First-principles data

PBEsol gives TlRb2As (Amm2) a minimum optical phonon frequency ω_min at the Γ point (imaginary modes negative) of 43.88 cm^-1. r2SCAN gives InZnPSe (R3m) an elastic Debye temperature θD of 287.9 K. HSE06 predicts that HgPb3Te4 (P1) has a computed bandgap energy of 0.98 eV. PBEsol gives CoFe6Si (P4/mmm) ((110) in-plane biaxial strain of +1.5%, no out-of-plane cell relaxation) a total magnetic moment per atom of 1.81 Bohr magnetons per atom. PBEsol predicts that Mn3P (I-4) (+1.6% strain along [001], no Poisson relaxation) (remark: doubtful) has an average distance from each atom to its closest neighbor of 2.248 angstrom, a shortest Mn–neighbor distance in the first coordination shell of 2.221 angstrom and a first-shell Mn bond distance (max.) of 2.811 angstrom. LDA gives ZrMn6GaGe5 (P-6m2) a total magnetic moment per atom of 0.90 Bohr magnetons per atom. LDA gives In2Au2Fe (P-3m1) a total magnetic moment per atom of 0.61 Bohr magnetons per atom. MACE-MPA-0 (machine-learned potential) predicts that ZnAu2Nb (Fm-3m) has a cell volume per atom of 17.4 Å³/atom. WC predicts that NbAlCa2O6 (Fm-3m) has a hole effective mass mh* harmonically averaged over directions of 1.124 m₀. PBEsol predicts that GaInAu2Te4 (I-42m) has a cell volume per atom of 31.0 Å³/atom. SevenNet-0 (machine-learned potential) gives P4SiSe8 (F-43m) an E_form of -0.02 eV atom⁻¹. PBEsol gives Al2InBAs4 (Cm) (remark: doubtful: the gap is so narrow that the bands may be crossed or inverted) a computed direct gap Eg,dir of 0.050 eV. r2SCAN gives SrBa3Si2O8 (Amm2) a hole effective mass mh* harmonically averaged over directions of 1.846 m₀. PBEsol gives TiSiC2 (Pmc21) an E_form of -0.14 eV atom⁻¹. PBEsol gives ZnMn8Nb3 (P3m1) a unit cell dimension a of 4.705 angstrom, a cell length c of 7.759 angstrom, a mass density of 8.748 g/cm³ and an average distance from each atom to its closest neighbor of 2.440 angstrom. HSE06 gives Al2Co4NbTa (P4/mmm) a computed bandgap energy of 0.00 eV. PBEsol predicts that HgPtVLi (F-43m) (same cell size and shape as LiVPtZn) has a bulk modulus of 267 GPa. rev-vdW-DF2 predicts that ZrHf4S9Te (P3m1) (+0.5% biaxial strain parallel to (0001)) has a computed bandgap energy of 0.00 eV. HSE06+D3(BJ) gives PtVS2Se2 (Pm) (remark: doubtful: it includes the strain energy of another functional's geometry) an E_form of -0.67 eV atom⁻¹. MACE-MPA-0 (machine-learned potential) gives ZnCo3Mn2 (P-3m1) a cell volume per atom of 11.8 Å³/atom. PBEsol gives CdZn2O3 (P3m1) a cell volume per atom of 13.2 Å³/atom. MACE-MPA-0 (machine-learned potential) gives PbGa3Co4 (R-3m) a cell volume per atom of 13.9 Å³/atom. MACE-MPA-0 (machine-learned potential) predicts that orthorhombic CoMnSi (uniaxial strain ε = +1% along [010]) has an E_strain of 0.430 meV atom⁻¹ and a uniaxial stress (tension positive) of 1.167 GPa. SOGGA predicts that GeSn10C3 (R3m) has a N(E) within ~0.4 eV of EF of 0.371 states/eV per atom.